rhombohedral Au2 In4 Pd1 in R3̄m / DFT (PBEsol) (remark: without LO-TO splitting) / highest optical phonon frequency at Γ: 183 1/cm
trigonal C6 Nb2 Ta3 Ti1 in P3m1 / DFT (PBEsol) / electronic DOS in a window of about ±0.4 eV centered on the Fermi energy: 0.322 states/eV per atom / Hill-averaged shear modulus GH: 222.2 GPa / VRH Young's modulus: 541.9 GPa / elastic stiffness c11: 606.1 GPa / elastic stiffness c12: 164.5 GPa / elastic stiffness c13: 196.8 GPa
tetragonal Ag1 Ga1 Ni2 in P4/mmm / TM / electronic DOS in a window of about ±0.2 eV centered on the Fermi energy: 0.335 states/eV per atom
cubic Laves phase HfV₂ / rMS-RPBEl / calculated band gap Eg: 0.00 eV [measured: band gap = 0 eV (C15 Laves (MgCu2 type), a metal, no gap)]
PdCoO₂ delafossite, -0.75% axial strain in the [11̄00] direction / mTASK / electronic DOS in a window of about ±0.2 eV centered on the Fermi energy: 0.113 states/eV per atom
triclinic Be1 Br5 Cs1 Mg1 in P1 / DFT (PBEsol) / cell volume per atom: 32.6 Å³/atom
tetragonal Nb2 Te1 in P4/nmm / r2SCAN+D3(BJ) / lowest ω_opt(Γ) (< 0 if imaginary): 37.61 1/cm
rhombohedral aluminum oxide (Al₂O₃) in R3m, +3% (0001) biaxial strain, out-of-plane dimension fixed / WC / elastic strain energy: 28.46 meV atom⁻¹ / avg. in-plane stress (+ = tension): 15.54 GPa